Relaxed structures from a DFT study of S on As's site at the Ga core of the Frank partial of vacancy type in GaAs (F-43m)

They can include metastable forms and reference structures, such as a clean host or a free molecule. Learned potentials proposed many of the starting structures, and made any amorphous part.

The defect in the dipole's cell (As307Ga308S, charge +1), relaxed in r2SCAN:
616
Lattice="21.3215 -21.2769 -1.8854 20.0624 21.2769 1.9412 0 0 16.0337" pbc="T T T"
Ga 26.287 -11.04 0.03
As 26.29 -8.58 0.035
Ga 28.534 -7.607 0.014
As 33.07 -7.455 0.03
Ga 7.866 -6.64 0.042
As 28.502 -5.192 0.036
Ga 24.006 -4.549 0.041
As 7.915 -4.171 0.031
Ga 30.554 -3.886 0.046
As 35.281 -3.735 0.048
Ga 10.279 -3.618 -0.032
Ga 3.353 -2.957 0.029
As 24.103 -2.114 0.038
Ga 29.564 -1.69 -0.003
Ga 26.367 -1.24 0.019
As 3.496 -0.472 0.041
As 37.709 -0.355 0.048
As 19.107 -18.343 0.089
Ga 21.494 -17.58 0.092
As 21.583 -15.117 0.072
Ga 23.94 -14.338 0.06
Ga 16.947 -14.101 0.076
As 23.969 -11.874 0.05
As 17.001 -11.637 0.069
Ga 19.347 -10.95 0.064
Ga 12.431 -10.404 0.077
As 19.378 -8.5 0.062
As 12.446 -7.95 0.089
Ga 21.7 -7.757 0.053
Ga 14.814 -7.391 0.059
Ga 35.275 -6.263 0.05
As 21.707 -5.311 0.053
As 14.848 -4.959 0.061
Ga 17.193 -4.329 0.067
Ga 37.64 -2.851 0.054
As 17.247 -1.91 0.089
Ga 19.559 -1.174 0.066
Ga 12.703 -0.595 0.094
Ga 14.957 2.118 0.216
As 12.604 1.736 0.87
Ga 9.47 7.57 1.785
As 7.359 6.184 1.938
As 14.091 7.656 1.923
As 9.532 10.03 1.876
As 16.306 11.026 1.949
Ga 11.685 11.332 1.911
Ga 27.458 -14.291 2.035
As 27.473 -11.787 2.04
Ga 29.685 -10.624 2.015
As 29.76 -8.158 2.032
Ga 25.15 -7.766 2.042
Ga 31.895 -6.791 2.04
As 25.151 -5.31 2.044
Ga 27.401 -4.369 2.042
As 31.896 -4.277 2.04
As 4.505 -3.836 2.032
Ga 6.894 -3.167 2.033
Ga 34.061 -2.935 2.046
As 27.727 -1.923 2.048
Ga 22.985 -1.26 2.038
As 7.173 -0.653 2.023
As 34.066 -0.305 2.04
Ga 4.812 0.317 2.02
Ga 31.883 0.998 2.019
Ga 25.274 1.949 2.022
As 4.969 2.818 2.01
As 32.159 3.477 2.016
Ga 7.375 3.607 2.017
Ga 34.547 4.034 2.021
As 25.312 4.349 2.044
As 18.535 4.525 2.044
Ga 27.651 4.936 1.999
Ga 20.818 5.309 2.024
As 34.651 6.518 2.011
As 27.726 7.363 2.002
As 20.844 7.745 1.993
Ga 30.106 7.863 2.005
Ga 23.157 8.481 1.995
Ga 16.335 8.585 1.962
As 30.125 10.319 1.998
As 23.188 10.922 1.981
Ga 25.527 11.605 1.987
Ga 18.611 11.866 1.963
As 25.563 14.052 1.977
As 18.636 14.322 1.954
Ga 20.977 15.103 1.965
As 21.044 17.563 1.957
As 22.68 -18.408 2.101
Ga 17.942 -17.489 2.092
As 25.118 -15.148 2.066
As 18.063 -15.011 2.079
Ga 20.425 -14.277 2.077
As 20.48 -11.813 2.067
As 13.542 -11.344 2.07
Ga 22.816 -11.045 2.057
Ga 15.896 -10.721 2.073
As 22.842 -8.584 2.054
As 15.92 -8.27 2.074
As 8.959 -7.567 2.054
Ga 18.268 -7.626 2.067
Ga 11.309 -6.964 2.063
As 18.293 -5.188 2.072
As 11.325 -4.48 2.069
Ga 20.606 -4.459 2.06
Ga 13.733 -4.115 2.066
As 20.683 -2.021 2.062
As 13.707 -1.72 2.075
Ga 16.083 -1.076 2.08
Ga 38.951 0.455 2.05
As 22.984 1.166 2.062
As 16.258 1.315 2.092
Ga 18.521 2.096 2.062
Ga 13.992 5.263 2.127
As 11.569 4.747 2.537
As 12.747 1.499 3.386
As 10.848 6.885 3.662
Ga 12.896 8.28 3.905
As 12.89 10.713 3.923
As 15.148 14.249 3.943
As 17.503 17.598 3.947
As 19.968 20.875 3.948
Ga 26.275 -11.041 4.045
As 26.283 -8.579 4.047
As 12.448 -7.938 4.044
Ga 28.514 -7.583 4.028
As 33.076 -7.469 4.043
As 28.501 -5.18 4.039
Ga 24.024 -4.53 4.05
Ga 30.567 -3.896 4.044
As 35.282 -3.737 4.049
Ga 3.354 -2.96 4.028
Ga 29.571 -1.709 4.011
Ga 26.38 -1.236 4.048
As 3.501 -0.477 4
Ga 1.162 0.396 3.995
As 30.513 0.504 4.021
Ga 35.361 0.518 4.034
Ga 15.042 2.113 4.028
As 8.555 2.613 4.045
As 35.62 3.048 4.029
Ga 3.749 3.651 3.995
As 28.712 4.09 4.022
As 21.907 4.458 4.038
Ga 31.114 4.459 4.032
Ga 24.206 5.2 4.042
Ga 17.428 5.349 4.046
As 31.199 6.92 4.016
Ga 33.568 7.471 4.018
As 24.272 7.625 4.001
As 17.437 7.781 3.987
Ga 26.612 8.278 3.986
Ga 19.731 8.589 3.998
As 26.643 10.71 3.985
As 19.748 11.035 3.975
Ga 29.017 11.251 3.999
Ga 15.13 11.771 3.952
Ga 22.074 11.796 3.983
As 22.12 14.252 3.972
Ga 24.473 14.968 3.982
Ga 17.467 15.129 3.956
Ga 19.872 18.398 3.957
As 19.108 -18.344 4.1
Ga 21.496 -17.583 4.106
As 21.581 -15.12 4.084
Ga 23.937 -14.342 4.074
Ga 16.946 -14.105 4.081
As 23.961 -11.877 4.063
As 17.002 -11.64 4.074
Ga 19.349 -10.948 4.072
Ga 12.437 -10.392 4.058
As 19.384 -8.496 4.069
Ga 21.708 -7.749 4.06
Ga 14.813 -7.371 4.084
Ga 7.858 -6.637 4.058
Ga 35.277 -6.265 4.057
As 21.72 -5.298 4.062
As 14.838 -4.934 4.093
Ga 17.188 -4.326 4.076
As 7.9 -4.164 4.062
Ga 37.64 -2.851 4.062
As 24.102 -2.077 4.055
As 17.245 -1.907 4.067
Ga 19.555 -1.168 4.057
Ga 12.709 -0.787 4.135
As 37.708 -0.354 4.052
Ga 8.247 0.111 4.147
S 26.356 1.134 4.077
As 19.556 1.262 4.093
Ga 21.845 2.03 4.051
As 15.169 4.505 4.088
Ga 10.269 -3.642 4.176
Ga 11.028 3.092 4.252
As 10.353 -1.223 4.816
Ga 28.604 1.823 4.841
Ga 9.557 7.327 5.787
As 9.597 9.878 5.833
As 7.347 6.147 5.901
As 13.992 7.525 5.939
Ga 11.685 11.309 5.926
Ga 27.493 -14.312 6.047
As 27.488 -11.804 6.036
Ga 29.714 -10.668 5.958
As 29.773 -8.187 6.004
Ga 31.893 -6.79 6.04
Ga 27.4 -4.364 6.035
As 31.896 -4.273 6.048
As 4.469 -3.851 6.041
As 27.744 -1.92 6.034
As 34.117 -0.334 6.041
Ga 4.665 0.337 6.03
Ga 31.928 0.879 6.027
As 22.947 1.158 6.035
As 4.952 2.82 5.999
As 32.156 3.412 6.026
Ga 7.376 3.599 6.018
Ga 34.534 4.024 6.03
As 25.356 4.343 6.011
Ga 27.686 5.064 6.012
Ga 20.801 5.298 6.045
As 34.649 6.51 6.024
As 27.713 7.458 6.008
As 20.856 7.737 5.999
Ga 30.109 7.884 6.014
Ga 16.247 8.517 5.981
Ga 23.166 8.481 6.005
As 30.133 10.335 6.005
As 23.189 10.921 5.989
As 16.282 10.98 5.962
Ga 25.533 11.585 5.996
Ga 18.59 11.844 5.975
As 25.562 14.037 5.989
As 18.627 14.306 5.963
Ga 20.969 15.094 5.972
As 21.043 17.557 5.962
As 22.692 -18.407 6.113
Ga 17.938 -17.488 6.099
As 25.136 -15.149 6.075
As 18.06 -15.009 6.088
Ga 20.421 -14.276 6.085
As 20.477 -11.812 6.076
As 13.537 -11.316 6.076
Ga 22.812 -11.042 6.066
Ga 15.898 -10.73 6.078
As 22.84 -8.582 6.064
As 15.924 -8.285 6.076
Ga 25.147 -7.762 6.05
As 8.973 -7.575 6.06
Ga 18.268 -7.629 6.074
Ga 11.358 -7.093 6.076
As 25.15 -5.306 6.054
As 18.291 -5.193 6.077
As 11.411 -4.665 6.083
Ga 20.603 -4.463 6.066
Ga 13.745 -4.012 6.101
Ga 6.836 -3.168 6.064
Ga 34.074 -2.95 6.053
As 20.655 -2.027 6.069
As 13.856 -1.567 6.142
Ga 22.962 -1.269 6.067
Ga 16.205 -1.033 6.089
As 6.924 -0.638 6.083
Ga 38.959 0.452 6.058
As 16.058 1.369 6.135
Ga 25.206 1.933 6.087
Ga 18.386 2.112 6.083
As 18.505 4.537 6.071
Ga 13.897 5.077 6.074
As 12.108 3.433 6.386
As 10.383 -1.187 7.342
Ga 28.593 1.819 7.315
As 10.704 6.864 7.843
Ga 12.829 8.201 7.937
As 12.874 10.663 7.936
Ga 26.287 -11.04 8.044
As 26.29 -8.58 8.048
Ga 28.534 -7.608 8.02
As 28.503 -5.193 8.029
As 7.916 -4.171 8.048
Ga 30.554 -3.887 8.044
Ga 10.279 -3.618 7.985
Ga 3.353 -2.957 8.047
Ga 26.361 -1.255 8.049
Ga 8.333 0.207 7.963
Ga 1.16 0.397 8.034
As 30.533 0.505 8.033
As 26.39 1.129 8.047
As 19.578 1.257 8.049
As 8.586 2.822 8.046
As 35.617 3.046 8.036
Ga 3.769 3.651 8.004
As 28.738 4.123 8.003
As 21.923 4.451 8.038
Ga 31.131 4.482 8.015
Ga 24.226 5.18 8.018
As 31.211 6.938 8.016
Ga 33.573 7.496 8.023
As 24.275 7.611 8.007
As 17.446 7.781 7.982
Ga 26.611 8.271 8.031
Ga 19.739 8.585 7.993
As 26.64 10.703 8.01
As 19.748 11.031 7.981
Ga 29.011 11.247 8.009
Ga 15.11 11.756 7.958
Ga 22.073 11.791 7.99
As 15.142 14.243 7.952
As 22.111 14.245 7.98
Ga 24.46 14.957 7.987
Ga 17.463 15.127 7.964
As 17.504 17.598 7.955
Ga 19.879 18.401 7.965
As 19.993 20.878 7.956
As 19.106 -18.343 8.105
Ga 21.494 -17.58 8.109
As 21.583 -15.117 8.088
Ga 23.94 -14.338 8.076
Ga 16.949 -14.1 8.092
As 23.969 -11.874 8.066
As 17.002 -11.635 8.086
Ga 19.347 -10.95 8.081
Ga 12.432 -10.402 8.093
As 19.378 -8.5 8.079
As 12.447 -7.948 8.105
Ga 21.7 -7.758 8.07
As 33.07 -7.456 8.051
Ga 14.815 -7.39 8.075
Ga 7.866 -6.641 8.059
Ga 35.274 -6.262 8.068
As 21.705 -5.312 8.071
As 14.848 -4.958 8.078
Ga 24.004 -4.552 8.061
Ga 17.193 -4.328 8.084
As 35.28 -3.734 8.066
Ga 37.639 -2.851 8.071
As 24.096 -2.117 8.062
As 17.247 -1.909 8.107
Ga 29.554 -1.694 8.081
Ga 19.559 -1.173 8.089
Ga 12.704 -0.595 8.112
As 3.496 -0.472 8.058
As 37.705 -0.354 8.062
Ga 35.356 0.518 8.056
Ga 21.874 2.021 8.058
As 15.111 4.522 8.118
Ga 17.385 5.352 8.081
Ga 14.958 2.119 8.235
Ga 10.729 4.356 8.161
As 12.605 1.736 8.889
Ga 9.47 7.569 9.803
As 14.092 7.656 9.941
As 9.531 10.029 9.893
Ga 11.684 11.331 9.93
Ga 29.683 -10.62 10.03
As 29.756 -8.153 10.045
Ga 27.408 -4.389 10.043
As 4.505 -3.837 10.049
As 27.731 -1.956 10.047
As 7.172 -0.653 10.04
Ga 4.812 0.317 10.037
Ga 31.881 1.006 10.045
As 4.969 2.818 10.027
As 32.16 3.484 10.036
Ga 7.376 3.606 10.034
Ga 34.547 4.036 10.038
As 25.305 4.359 10.042
Ga 27.649 4.929 10.034
Ga 20.825 5.305 10.045
As 7.359 6.184 9.955
As 34.653 6.521 10.028
As 27.728 7.359 10.019
As 20.846 7.742 10.009
Ga 30.106 7.867 10.023
Ga 23.161 8.474 10.011
Ga 16.336 8.584 9.98
As 30.125 10.322 10.014
As 23.19 10.917 9.996
As 16.307 11.026 9.967
Ga 25.528 11.603 10.003
Ga 18.612 11.866 9.981
As 25.563 14.05 9.993
As 18.637 14.321 9.972
Ga 20.977 15.102 9.983
As 21.045 17.562 9.975
As 22.679 -18.408 10.118
Ga 17.941 -17.489 10.109
As 25.117 -15.147 10.083
As 18.064 -15.011 10.096
Ga 20.425 -14.278 10.093
Ga 27.458 -14.29 10.051
As 20.479 -11.814 10.084
As 27.472 -11.786 10.056
As 13.548 -11.334 10.086
Ga 22.815 -11.047 10.073
Ga 15.901 -10.715 10.09
As 22.841 -8.588 10.071
As 15.923 -8.265 10.091
Ga 25.15 -7.77 10.057
As 8.96 -7.566 10.071
Ga 18.27 -7.623 10.084
Ga 11.31 -6.962 10.08
Ga 31.889 -6.785 10.056
As 25.151 -5.317 10.06
As 18.294 -5.187 10.088
As 11.325 -4.479 10.086
Ga 20.607 -4.457 10.078
As 31.885 -4.27 10.054
Ga 13.734 -4.114 10.083
Ga 6.894 -3.167 10.05
Ga 34.054 -2.933 10.062
As 20.688 -2.02 10.081
As 13.709 -1.719 10.092
Ga 22.992 -1.253 10.072
Ga 16.085 -1.075 10.099
As 34.063 -0.302 10.053
Ga 38.95 0.455 10.065
As 22.985 1.174 10.066
As 16.265 1.316 10.107
Ga 25.282 1.957 10.069
Ga 18.531 2.095 10.078
As 18.54 4.523 10.06
Ga 13.994 5.262 10.145
As 11.57 4.747 10.555
As 12.752 1.499 11.405
As 10.848 6.886 11.679
Ga 12.895 8.28 11.923
As 12.89 10.713 11.942
Ga 28.512 -7.583 12.045
Ga 3.354 -2.961 12.044
Ga 29.56 -1.695 12.038
As 3.5 -0.477 12.016
Ga 1.161 0.396 12.011
Ga 35.362 0.519 12.049
Ga 15.049 2.112 12.044
As 35.619 3.05 12.046
Ga 3.749 3.651 12.012
As 31.213 6.942 12.033
Ga 33.579 7.485 12.035
As 24.275 7.62 12.019
As 17.44 7.779 12.004
Ga 26.613 8.278 12.002
Ga 19.735 8.586 12.015
As 26.644 10.71 12.001
As 19.749 11.033 11.992
Ga 29.018 11.252 12.015
Ga 15.129 11.772 11.969
Ga 22.077 11.79 12
As 15.147 14.25 11.96
As 22.121 14.248 11.989
Ga 24.474 14.967 11.999
Ga 17.466 15.129 11.973
As 17.502 17.598 11.964
Ga 19.871 18.398 11.974
As 19.967 20.875 11.964
As 19.107 -18.344 12.117
Ga 21.495 -17.584 12.122
As 21.581 -15.12 12.101
Ga 23.937 -14.343 12.091
Ga 16.948 -14.105 12.098
As 23.961 -11.877 12.08
As 17.002 -11.64 12.091
Ga 19.348 -10.951 12.089
Ga 26.274 -11.042 12.062
Ga 12.439 -10.389 12.076
As 26.281 -8.581 12.064
As 19.38 -8.501 12.086
As 12.449 -7.936 12.061
Ga 21.703 -7.759 12.077
As 33.071 -7.464 12.06
Ga 14.814 -7.37 12.101
Ga 7.859 -6.637 12.075
Ga 35.274 -6.263 12.073
As 21.712 -5.312 12.079
As 28.495 -5.182 12.057
As 14.839 -4.933 12.111
Ga 24.011 -4.55 12.067
Ga 17.189 -4.325 12.094
As 7.901 -4.164 12.08
Ga 30.553 -3.888 12.059
As 35.277 -3.735 12.065
Ga 37.637 -2.85 12.078
As 24.109 -2.115 12.073
As 17.247 -1.906 12.084
Ga 19.559 -1.167 12.075
Ga 26.371 -1.231 12.064
As 37.708 -0.354 12.067
As 30.538 0.506 12.052
As 26.399 1.149 12.076
As 19.566 1.263 12.111
Ga 21.861 2.021 12.074
As 8.556 2.613 12.062
As 28.74 4.118 12.055
As 15.172 4.505 12.104
As 21.916 4.453 12.055
Ga 31.128 4.487 12.052
Ga 24.219 5.193 12.063
Ga 17.433 5.347 12.063
Ga 10.269 -3.642 12.193
Ga 12.709 -0.787 12.152
Ga 8.247 0.111 12.164
Ga 11.03 3.091 12.269
As 10.353 -1.223 12.832
Ga 28.616 1.83 12.814
Ga 9.555 7.33 13.803
As 9.594 9.883 13.85
As 7.346 6.148 13.917
Ga 11.682 11.313 13.942
Ga 29.712 -10.663 13.977
As 29.768 -8.181 14.026
Ga 4.665 0.338 14.046
Ga 31.949 0.883 14.045
As 4.952 2.821 14.015
As 32.159 3.42 14.041
Ga 7.376 3.599 14.034
Ga 34.533 4.027 14.048
As 25.349 4.342 14.049
Ga 27.676 5.069 14.034
As 34.652 6.513 14.041
As 13.993 7.525 13.955
As 27.714 7.462 14.026
As 20.858 7.734 14.017
Ga 30.11 7.889 14.03
Ga 16.248 8.516 13.997
Ga 23.171 8.474 14.024
As 30.134 10.339 14.023
As 23.191 10.916 14.008
As 16.282 10.979 13.978
Ga 25.533 11.584 14.012
Ga 18.591 11.843 13.991
As 25.563 14.037 14.006
As 18.627 14.305 13.98
Ga 20.97 15.093 13.988
As 21.043 17.556 13.978
As 22.691 -18.407 14.13
Ga 17.938 -17.488 14.117
As 25.136 -15.148 14.092
As 18.06 -15.009 14.106
Ga 20.42 -14.277 14.102
Ga 27.492 -14.311 14.065
As 20.477 -11.813 14.094
As 27.487 -11.802 14.054
As 13.538 -11.314 14.093
Ga 22.811 -11.044 14.084
Ga 15.899 -10.729 14.095
As 22.839 -8.585 14.082
As 15.925 -8.284 14.093
Ga 25.147 -7.765 14.07
As 8.973 -7.574 14.077
Ga 18.268 -7.628 14.091
Ga 11.358 -7.092 14.093
Ga 31.887 -6.782 14.057
As 25.151 -5.313 14.072
As 18.291 -5.193 14.094
As 11.411 -4.664 14.1
Ga 20.603 -4.462 14.082
Ga 27.407 -4.379 14.067
As 31.885 -4.264 14.068
Ga 13.746 -4.011 14.118
As 4.469 -3.851 14.058
Ga 6.836 -3.168 14.08
Ga 34.071 -2.949 14.071
As 20.663 -2.027 14.085
As 27.749 -1.95 14.066
Ga 22.972 -1.262 14.071
Ga 16.205 -1.033 14.105
As 6.924 -0.637 14.1
As 34.131 -0.334 14.062
Ga 38.959 0.453 14.074
As 22.953 1.165 14.073
Ga 25.228 1.918 14.079
Ga 18.394 2.11 14.1
As 18.509 4.536 14.089
Ga 13.899 5.077 14.09
Ga 20.807 5.295 14.059
As 13.857 -1.567 14.159
As 16.063 1.369 14.153
As 12.109 3.434 14.403
Ga 28.629 1.835 15.288
As 10.383 -1.188 15.359
As 10.703 6.865 15.859
Ga 8.333 0.207 15.98
As 30.547 0.506 16.042
Ga 3.769 3.651 16.021
As 28.742 4.129 16.018
Ga 31.133 4.487 16.03
Ga 24.226 5.178 16.036
As 31.214 6.942 16.032
Ga 33.575 7.499 16.039
As 24.274 7.61 16.037
As 17.446 7.781 15.998
Ga 12.829 8.202 15.952
Ga 26.61 8.274 16.046
Ga 19.739 8.586 16.008
As 12.873 10.664 15.951
As 26.639 10.705 16.028
As 19.749 11.031 15.997
Ga 29.011 11.248 16.026
Ga 15.109 11.757 15.973
Ga 22.073 11.791 16.006
As 15.141 14.243 15.967
As 22.111 14.245 15.996
Ga 24.46 14.957 16.003
Ga 17.463 15.127 15.979
As 17.503 17.599 15.971
Ga 19.878 18.401 15.98
As 19.992 20.879 15.972
Ga 1.16 0.397 16.051
Ga 35.362 0.517 16.075
As 26.425 1.141 16.079
As 19.577 1.257 16.077
Ga 21.871 2.021 16.071
As 8.586 2.822 16.062
As 35.618 3.046 16.053
As 15.111 4.521 16.135
As 21.922 4.451 16.06
Ga 17.385 5.352 16.096
Ga 10.728 4.358 16.177
